Simulation summary

* ZnWN2 in P6_3/mmc, temperature: 300, grain: 50, mass of: W, mass: 96.0: Boltzmann equation in r²SCAN, with W's mass set to 96 average lattice thermal conductivity at 300 K for a grain size of 50 nm (BTE, r2SCAN, atomic mass of one element modified) 11.37 W/(m·K)
* chalcopyrite BeSiAs2 in I-42d, temperature: 300, grain: 50, mass of: Be, mass: 65.0: Boltzmann equation in r²SCAN, with Be's mass set to 65 average lattice thermal conductivity at 300 K for a grain size of 50 nm (BTE, r2SCAN, atomic mass of one element modified) 11.60 W/(m·K)
* antiperovskite Ca3BiN, temperature: 300, grain: 50, mass of: Bi, mass: 118.7: Boltzmann equation in r²SCAN, with Bi's mass set to 118.7 average lattice thermal conductivity at 300 K for a grain size of 50 nm (BTE, r2SCAN, atomic mass of one element modified) 4.36 W/(m·K)
* MgSb2O6 in P42/mnm, temperature: 300, grain: 50, mass of: Mg, mass: 65.4: Boltzmann equation in r²SCAN, with Mg's mass set to 65.4 average lattice thermal conductivity at 300 K for a grain size of 50 nm (BTE, r2SCAN, atomic mass of one element modified) 11.87 W/(m·K)